{"compound": "bare Ge(100) p(2×2) surface with tilted dimers", "system": "Cl atom (bonded to Ge of the surface) of reacted SiH2Cl2 (split into ClH2Si (on Ge) and Cl (on Ge)), adsorption density 0.78 nm⁻²", "method": "r²SCAN+rVV10", "remark": "other products may be lower", "length of the Cl-Ge bond to the substrate [Å]": 2.20, "z − z(top heavy atom of the adsorbate-free surface) [Å]": 1.6}
{"compound": "slab model of the orthorhombic Pca21 ZrO2 (110) surface (free-standing, 8 cation layers)", "system": "polar along c, each face carrying 5 H2O per 37 Å² surface cell", "method": "r²SCAN on r²SCAN+rVV10 geometries", "remark": "not checked against measurements; some molecules are loosely bound and turn easily; sensitive to the arrangement of H", "magnitude of the vacuum potential step across the slab [eV]": 0.01}
{"compound": "Cu", "space_group": "Fm-3m, cubic", "system": "under uniaxial compression along [111], all other stress components relaxed", "method": "r2SCAN meta-GGA", "ε_trans along [1-10] at ε_axial = −0.8% [%]": 0.2, "ε_trans along [1-10] at ε_axial = −2% [%]": 0.6, "ε_trans along [1-10] at ε_axial = −4% [%]": 1.2, "ε_trans along [1-10] at ε_axial = −6% [%]": 2.0, "ε_trans along [1-10] at ε_axial = −8% [%]": 3.0, "ε_trans along [1-10] at ε_axial = −10% [%]": 4.2}
{"compound": "O vacancy in the vicinity of the a-InGaZnO4/a-SiO2 interface (model no. 2)", "system": "0.5 Å into the amorphous InGaZnO4 from interface 1, total charge +2, reaction: H in the O vacancy + H on a nearby anion → the vacancy + H2", "method": "r²SCAN + transition-state theory with a kT/h prefactor", "remark": "one path at one site in one model; the reactants have a lower arrangement; not checked against measurements", "lg(kf/s⁻¹), ZPE-corrected, at 125 °C": 2.3, "lg(kf/s⁻¹), ZPE-corrected, at 400 °C": 6.8}
{"compound": "amorphous phase of InGaZnO4 (3 K/ps quench)", "system": "O atom (bonded to 1 In and 3 Zn at 1.98 to 2.14 Å), quenched sample no. 1, free of defects", "method": "LAK on r²SCAN geometries", "remark": "such values missed their lab check; a learned potential made the glass", "¹⁷O C_Q [MHz]": -1.51}
{"compound": "aqueous-phase reaction C4H5NO2 = C4H4NO2⁻ + H⁺", "system": "ligand, in any protonation state: succinimidate", "method": "ωB97M-V/C-PCM//B3LYP-D4 with no outer waters and a literature proton hydration energy", "remark": "the same calculation in ωB97M-V/SMD missed its lab check", "pKa (25 °C)": 13.3}
{"compound": "Si(100)-(2×1), with one H on each dimer atom", "system": "etch step (*Si)2(*SiH)Si(OH) + HF(g) → (*Si)2SiF(OH) + *SiH2 (HF breaking the Si-Si dimer bond), 1.18 nm² cell", "method": "ωB97M-V//r²SCAN+rVV10", "remark": "not checked against measurements", "reactant adsorption energy before reaction (negative means binding) [eV]": -0.52, "ΔE from the separated reactants to the product [eV]": -1.66}
{"compound": "m-HfO2", "system": "Li at the Hf position (LiHf), M_tot = 0 μ_B at q = -1, M_tot = 1 μ_B at q = -2, metastable state at q = -2", "method": "DD-r²SCAN", "remark": "one charge is never the lowest (negative U); the carrier changes its orbital on the way; one vibration describes it poorly; the host also self-traps holes; such barriers missed their lab check, and real ones can be far lower", "classical thermal barrier for hole capture from the 1D configuration-coordinate model, starting charge state -2 [eV]": 0.40}
{"compound": "AlN", "method": "RPBE//rev-vdW-DF2", "remark": "not checked against measurements", "ΔHf(298 K) from Al(s) and N2(g, 1 bar), harmonic approximation [eV/atom]": -1.193}
{"compound": "Al-substituted rutile TiO2 (16-f.u. supercell, 2 Al_Ti, 1 oxygen vacancy)", "system": "(110) film held at 50% of the full epitaxial strain for a SnO2 substrate, most favorable configuration found, Cm (No. 8), ideal rutile coordinate system with a ≤ b", "method": "r²SCAN+rVV10", "remark": "not checked against measurements; the rutile cell can't hold a distortion that may lower it; for one orientation of the dopants; the cell is polar, so this may be a frozen ferroelectric's response; undoped rutile TiO2 comes out much too soft; includes local shifts around the defects", "ionic polarisation (point-charge model, formal valences) [μC/cm2]": 17.3}
{"compound": "B32 TlNa", "system": "crystal structure from r2SCAN", "method": "LAK + Boltzmann transport with a constant mean free path", "remark": "not checked against measurements; the lattice has imaginary phonons at 295 K in one or more functionals", "transverse Lorentz-force magnetoresistance Δρ/ρ (mean over three axes, B × MFP = 100 T nm) [%]": 3.2, "transverse Lorentz-force magnetoresistance Δρ/ρ (mean over three axes, B × MFP = 1000 T nm) [%]": 89, "orbital magnetoresistance with field parallel to current (average of three axes, B times mean free path = 100 T nm) [%]": 2.2, "orbital magnetoresistance with field parallel to current (average of three axes, B times mean free path = 1000 T nm) [%]": 40}
{"compound": "Sc + Pb system (two neutral atoms in free space)", "system": "lowest potential curve found, separated-atom asymptote set to zero", "method": "scalar-relativistic PBE0", "remark": "not checked against measurements", "interaction potential at an internuclear distance of 0.3 Å [eV]": 9722.2, "interaction potential at an internuclear distance of 0.35 Å [eV]": 6528.7, "interaction potential at an internuclear distance of 0.4 Å [eV]": 4491.3, "interaction potential at an internuclear distance of 0.45 Å [eV]": 3180.1, "interaction potential at an internuclear distance of 0.5 Å [eV]": 2320.6, "interaction potential at an internuclear distance of 0.6 Å [eV]": 1310.2}
{"compound": "W in place of one Rh atom in the top plane of the stepped Rh(211) surface", "method": "BEEF-vdW on rescaled rev-vdW-DF2 geometries", "remark": "the same calculation in rev-vdW-DF2 missed its lab check on pure metals", "reaction energy ΔE for host + W(s) → W-substituted host + Rh(s) [eV]": 0.14, "segregation energy ΔE_seg referenced to a like site 4.5 Å beneath the surface (negative values favour this site) [eV]": 1.00}
{"compound": "interstitial O in amorphous In-Ga-Zn oxide (In:Ga:Zn = 1:3:2)", "system": "at a site where it rests at charge 0 as a peroxide ion, with O bonded to Ga at 1.87 Å, Zn at 2.03 Å, and O bonded to Zn at 2.13 Å, In at 2.20 Å", "method": "r2SCAN meta-GGA", "remark": "a learned potential made the glass; not checked against measurements, and a related check on crystals missed; a single hole may be bound too weakly; one site in one model; includes a lasting rearrangement of the glass", "effective electron correlation energy (U) [eV]": -0.51}
{"compound": "freestanding (110)-oriented film of rocksalt ZnO (Fm-3m, 16 cation layers thick)", "system": "bare surfaces", "method": "r²SCAN+rVV10", "remark": "not checked against measurements", "cation Bader charge averaged over cation layer 7 on both sides (layer 1 = outermost) [e]": 1.32, "cation Bader charge averaged over cation layer 8 on both sides (layer 1 = outermost) [e]": 1.32}
{"compound": "HfO2 on Si(110) with an interfacial SiO2 layer", "system": "Si atom (bonded to 4 O at 1.60 to 1.64 Å; 4.0 Å from the defect's centre; 1.4 Å into the amorphous SiO2 from the Si/SiO2 interface at the channel's upper face) at a Si dangling bond (backed by three Si, a centre of the Pb family) (charge 0; spin moment 1 μB; 0.9 Å into the Si from the Si/SiO2 interface at the channel's upper face) in a stack", "method": "PBEsol ΔSCF on HSE06 geometries", "remark": "atoms' shifts narrowly missed their lab check; one small model of the interface; the frozen core made Si's shifts 12% too large in test molecules", "initial-state contribution to the Si 2p core-level shift relative to the same atom without the defect [eV]": 0.08, "final-state contribution to the Si 2p core-level shift relative to the same atom without the defect [eV]": -0.03}
{"compound": "A-La2O3", "system": "In interstitial (In_i), most stable configuration on the diffusion path", "method": "HSE06 hybrid DFT", "remark": "a rival form or path lies close; not checked against measurements", "relaxation volume of the defect with charge +1, electron chemical potential at the VBM [Å³]": 26.2, "relaxation volume for q = +1, EF at the CBM [Å³]": 27.0}
{"compound": "Ba2N", "space_group": "R-3m, rhombohedral", "system": "crystal structure from r2SCAN", "method": "r²SCAN + SOC", "remark": "without dispersion, so weakly bound layers or chains may lie too far apart", "average Fermi velocity [×10⁵ m/s]": 3.65}
{"compound": "D513 Ni2Al3(11-20) with a flat, clean surface", "system": "primitive 2D unit cell of the surface", "method": "r²SCAN + Boltzmann transport", "remark": "this method missed its lab check on pure metals", "1 - p (0 for a specular surface)": 0.084, "direction-averaged (ρ − ρ_bulk)·d per surface of a thick film [μΩ cm nm]": 2.55, "Δρ·d per surface, thick-film limit, I ∥ [0001] [μΩ cm nm]": 2.51, "Δρ·d per surface, thick-film limit, I ∥ [1-100] [μΩ cm nm]": 2.60, "diffuse scattering fraction 1 - p before relaxation (0 for specular scattering)": 0.096, "excess resistivity × film thickness per surface, thick-film limit, assuming completely diffuse surface scattering [μΩ cm nm]": 30.41}
{"compound": "a-SiOCN containing 11 at.% H (Si40O40N18C10H14 cell)", "system": "reaction Si-N + H2O → Si-OH + H-N of one molecule with one Si-N bond, one 1.68 Å Si-N bond singled out for a low TS, attacked Si center bearing 3 O and 1 N, outgoing N attached to 1 H and 2 Si with its other bonds 118° and 125° from the one that breaks", "method": "PBE0-D3(BJ) on r²SCAN+rVV10 geometries", "remark": "not checked against measurements; the glass is a bond-switching model", "energy of the pre-reaction complex relative to the gas-phase molecule and the bare glass [eV]": -0.62}
{"compound": "W", "space_group": "Pm-3n, cubic", "system": "vacancy-mediated migration of Ru, on the W sublattice, in a pair with one W vacancy", "method": "r2SCAN meta-GGA", "remark": "this method missed its lab check on differences between solutes", "Q with thermal equilibrium vacancies [eV]": 6.78, "activation energy of diffusion at a fixed vacancy concentration [eV]": 3.02}
{"compound": "Cu in place of one Co atom 2.1 Å below the Al/Co-terminated CoAl(110) surface", "method": "BEEF-vdW on rescaled rev-vdW-DF2 geometries", "remark": "the same calculation in rev-vdW-DF2 missed its lab check on pure metals", "Cu-for-Co substitutional energy E_subst (reference states: pure solid Cu, pure ferromagnetic solid Co) [eV]": 0.63, "segregation energy ΔE_seg referenced to a like site 4.1 Å beneath the surface (negative values favour this site) [eV]": -0.40}
{"compound": "the aqueous reaction H2O + Ge(OH)3(OGeF(OH)2) → GeF(OH)3 + Ge(OH)4", "system": "undissociated molecules at 1 mol/L in pure water, no explicit solvent", "method": "ωB97M-V/SMD//B3LYP-D4", "remark": "checked against only a few measurements", "reaction Gibbs energy ΔrG at 25 °C [kJ mol⁻¹]": -7.9, "electronic energy of reaction [kJ mol⁻¹]": 12.9}
{"compound": "the gas-phase dissociative ionization e⁻ + NH3 → NH2⁺ + H + 2 e⁻", "method": "r²SCAN-D4//ωB97X-D3(BJ)", "reaction threshold energy from thermochemistry at 0 K [eV]": 15.44}
{"compound": "bare Pt(111)", "system": "etch step CH3F(g) → CH3 (on 1 Pt) + F (on 1 Pt) (CH3F breaking its C-F bond), 1.07 nm² cell", "method": "rev-vdW-DF2//r²SCAN+rVV10", "remark": "not checked against measurements; its electronic state is in doubt", "ΔE‡ relative to the adsorbed state [eV]": 1.76, "TS energy relative to separated reactants [eV]": 1.57, "Ea,rev [eV]": 1.73, "overall activation energy, taken as the largest climb from any state to a later one [eV]": 1.76}
{"compound": "HF adsorbed on bare GaP(110)", "system": "coverage 0.80 per nm², intact", "method": "ωB97M-V//r²SCAN+rVV10", "remark": "the same calculation in r2SCAN+rVV10 missed its lab check", "energy of adsorption, negative when adsorption is favorable [eV]": -0.59}
{"compound": "gaseous WSF3", "system": "name: trifluorosulfidotungsten", "method": "ωB97M-V//ωB97X-D3(BJ)", "remark": "spin-contaminated", "change in anion energy upon geometry optimization from the neutral structure [eV]": -0.81}
{"compound": "CH3CH(CH3)CH3* formation via Ti(CH3CH(CH2)CH3)Cl3* + H* → TiCl3* + CH3CH(CH3)CH3* on the Al3Ti(110) surface terminated by aluminum", "method": "optB88-vdW//rev-vdW-DF2", "remark": "the same calculation in rev-vdW-DF2 missed its lab check", "activation energy relative to the separately adsorbed reactants [eV]": 0.79}
{"compound": "bare Ru(0001) surface", "system": "reaction [C6H17N2Si]* + RuCpEt(CO)2 → [C6H17N2Si]Ru(C5H5)Et(CO)* + CO (RuCpEt(CO)2 = dicarbonyl(cyclopentadienyl)(ethyl)ruthenium) at a full inhibitor layer of bis(dimethylamino)dimethylsilane (bound by SiMe2(NMe2)2 → SiC6H17N2* + ½ H2; 1.9 per nm²), in-plane cell area 1.57 nm², pressure of the gas 10 Pa", "method": "transition-state theory on rev-vdW-DF2//r²SCAN+rVV10", "remark": "not checked against measurements; an unconfirmed saddle; with estimated vibrations", "log k (base 10, k in s⁻¹) for the surface reaction from the adsorbed state at 250 °C": -10.6}
{"compound": "gas-phase reaction SiH2(NMe2)2 + HF → SiH2F(NMe2) + HNMe2", "method": "transition-state theory on r²SCAN-D4//PBE0-D3(BJ)", "remark": "not checked against measurements; the barrier from the reactants' complex may be much higher", "log10 k_eff (s⁻¹) per molecule at 100 Pa co-reactant pressure and 200 °C": 2.7, "log10 k_eff (s⁻¹) per molecule at 100 Pa co-reactant pressure and 300 °C": 2.6, "log10 k_eff (s⁻¹) per molecule at 100 Pa co-reactant pressure and 400 °C": 2.6}
{"compound": "one Ga interstitial in hydrogenated amorphous silicon carbide, a-SiC:H, at 42% H", "system": "q = 0, average of the lowest-energy sites of the cells", "method": "r2SCAN meta-GGA", "remark": "the glass is a bond-switching model", "total magnetic moment [Bohr magnetons]": 1}
{"compound": "La,Gd-codoped m-ZrO2 (P21/c), 3.12% La and 3.12% Gd per cation site, compensating V_O on 1.56% of O sites", "system": "relaxed lattice parameters and positions (zero stress), one Zr30LaGdO63 SQS, no configurational averaging", "method": "r²SCAN+rVV10", "remark": "not checked against measurements", "BH [GPa]": 155, "G_VRH [GPa]": 87}